Computed values

Calculations on Si_{Al} in rhombohedral ordered Ga1.5Al0.5O3 [#146] (1/4 substitution) with DFT (PBE) yield a unit cell dimension a of 5.020 angstrom, a c-axis length of 13.54 angstrom, an average distance from the dopant site to its 6 nearest neighbors of 1.843 angstrom and a relative change in volume per atom of 1.030 %.
Calculations on the (100) face of monoclinic HfO2 [#12] (film thickness 6.3 Å) with MACE-MPA-0 (machine-learned potential) yield an E_surf of 1.58 J m⁻².
With DFT (PBEsol), we obtain for MgZnGe2O6 [R3] a calculated maximum gap around the Fermi energy of 2.951 eV and a calculated E_gap (HOMO-LUMO) of 2.951 eV.
Calculations on S_{N} (next to 3 Hf and 3 Zr) in trigonal TiZrHfN3 [#156] (doped with 8.33% sulfur) with AM05 yield an average DOS within approximately ±0.4 eV of the Fermi level of 0.365 states/eV per atom.
With RPBE, we obtain for HfTa2O6 [P-3m1] an average DOS within approximately ±0.2 eV of the Fermi level of 0.323 states/eV per atom.
Calculations on Ge_{Bi} in C15 Bi2K (1/16 substitution) with DFT-LDA (remark: doubtful: the k-mesh, or the interpolation on it, may be too coarse) yield a substitution energy E_sub of 0.88 eV.
Calculations on the (010) face of monoclinic Ga8LaNa [#12] (film thickness 8.9 Å) with DFT (PBE) yield a mean nearest-neighbour (NN) spacing of 2.759 angstrom, a distance between the top and bottom atomic planes of the slab of 7.061 angstrom and a minimum interatomic distance of 2.590 angstrom.
With DFT (PBE), we obtain for the (010) face of orthorhombic SnS [#62] (film thickness 4.0 Å) a CBM depth below vacuum of 3.89 eV. As measured, SnS (Pnma) has an electron affinity of 3.65 eV (single crystal, 300 K, XPS and IPES).
Calculations on the (010) face of monoclinic FeAsS [#14] (film thickness 14.0 Å) with r2SCAN+rVV10 (remark: doubtful) yield a CBM depth below vacuum of 4.74 eV.
Calculations on trigonal Ru3Al2Zr [#164] with AM05 (remark: doubtful: it includes the strain energy of another functional's geometry) yield an enthalpy of formation of -0.64 eV atom⁻¹.
With r2SCAN meta-GGA, we obtain for the (11-20) surface of InAlN2 [R3m] (9.9 Å film) a mean nearest-neighbour (NN) spacing of 1.915 angstrom, a distance between the top and bottom atomic planes of the slab of 8.703 angstrom and a minimum interatomic distance of 1.804 angstrom.
With r2SCAN meta-GGA, we obtain for the (110) face of tetragonal Na3Cl2Br [#139] (film thickness 8.6 Å) a mean nearest-neighbour (NN) spacing of 2.787 angstrom, a distance between the top and bottom atomic planes of the slab of 6.116 angstrom and a minimum interatomic distance of 2.737 angstrom.
With r2SCAN meta-GGA, we obtain for Mo_{i}[0] in trigonal ordered MoS1.5Se0.5 [#156] (24-site supercell, all Δμ = 0 relative to the elemental phases) (remark: doubtful: it includes the strain energy of another functional's geometry) an E_f of 2.89 eV.
Calculations on tetragonal Rh2NdSi2 [#139] with r2SCAN meta-GGA yield an average DOS within approximately ±0.4 eV of the Fermi level of 0.421 states/eV per atom.
Calculations on the (110) face of Heusler SnMnNi2 [#225] (film thickness 8.4 Å) with DFT (PBEsol) yield a magnetic moment of 1.06 μB/atom.
With DFT (PBE), we obtain for a neutral Pt-on-Rh antisite in RhPt [P4/mmm] (32-atom cell, Rh-rich) an E_f of 0.06 eV.